Simulation summary

LAK on r²SCAN geometries gives GaSb (F-43m) with Se on 1.56% of the Sb sites (2.7×10²⁰ cm⁻³) (periodic array of neutral dopants, at the undoped r2SCAN+rVV10 lattice, no spin-orbit coupling) (remark: the same calculation in HSE06 missed its lab check; the sampled k-points may miss some valleys) a Fermi energy EF above the valence-band maximum (VBM) of 1.097 eV, an upward shift of the absorption onset energy of 0.374 eV, an electron optical mass of 0.166 mₑ and an ωp (unscreened) of 1.51 eV.
HSE06 on r²SCAN geometries predicts that AlAs (F-43m) with Se on 3.12% of the As sites (6.8×10²⁰ cm⁻³) (periodic array of neutral dopants, at the undoped r2SCAN lattice, no spin-orbit coupling) (remark: this method missed its lab check) has a Fermi energy EF above the valence-band maximum (VBM) of 2.408 eV, an electron optical mass of 0.394 mₑ and an ωp (unscreened) of 1.55 eV.
HSE06 on r²SCAN geometries predicts that iodine-doped cubic ZnS (space group F-43m), 3.12% S-site substitution, 8.0×10²⁰ cm⁻³ (periodically repeated neutral dopants, lattice constants fixed at the undoped r2SCAN values, no SOC) (remark: this method missed its lab check; the sampled k-points may miss some valleys) has a Fermi energy EF above the valence-band maximum (VBM) of 4.296 eV, an upward shift of the absorption onset energy of 1.040 eV, an electron optical mass of 0.417 mₑ and an ωp (unscreened) of 1.62 eV.
TASK on r²SCAN geometries predicts that MgZnO2:Mo (Pmc2₁, No. 26) with Mo substituting for 3.12% of the Mg (6.6×10²⁰ cm⁻³) (ordered alloy, periodic array of neutral dopants, at the undoped r2SCAN lattice, site symmetry 1, no spin-orbit coupling) (remark: the same calculation in HSE06 missed its lab check; another form is close in energy, and other methods may prefer it; dopant states pin the Fermi level, so the carrier count is an estimate) has a Fermi energy EF above the valence-band maximum (VBM) of 4.227 eV and an upward shift of the absorption onset energy of 0.448 eV.
TASK on r²SCAN geometries predicts that α-Ga2O3 (R-3c) with Si on 3.12% of the Ga sites (1.3×10²¹ cm⁻³) (periodic array of neutral dopants, at the undoped r2SCAN lattice, no spin-orbit coupling) (remark: the same calculation in HSE06 missed its lab check) has a Fermi energy EF above the valence-band maximum (VBM) of 5.702 eV, an electron optical mass of 0.451 mₑ and an ωp (unscreened) of 1.99 eV.
DFT-r2SCAN predicts that the R3m phase of InGaZnO4 with yttrium impurities occupying 6.25% of the zinc lattice sites (7.7×10²⁰ per cm³) (non-SOC calculation, crystal with distinct Ga and Zn layers, ordered array of charge-neutral dopants, undoped lattice constants from r2SCAN) (remark: the same calculation in HSE06 missed its lab check) has a Fermi energy EF above the valence-band maximum (VBM) of 2.813 eV, an upward shift of the absorption onset energy of 1.072 eV, an electron optical mass of 0.394 mₑ and an ωp (unscreened) of 1.64 eV.
LAK on r²SCAN geometries gives GaSb (space group F-43m) doped with Se to 1.1×10²¹ cm⁻³ (6.25% substitution of Sb) (periodically arranged neutral impurities, cell dimensions from r2SCAN+rVV10 for the undoped crystal, no spin-orbit interaction) (remark: the same calculation in HSE06 missed its lab check; the Fermi level is uncertain; the sampled k-points may miss some valleys) a Fermi energy EF above the valence-band maximum (VBM) of 1.239 eV and an upward shift of the absorption onset energy of 0.533 eV.